First-principles data

CdZn5S6 (R3), +4.5% uniaxial strain along [11-20] | PBEsol | hole mass (harmonic mean over directions): 0.414 m_e | energy relative to the unstrained cell: 10.31 meV/atom | uniaxial stress, positive in tension: 3.817 GPa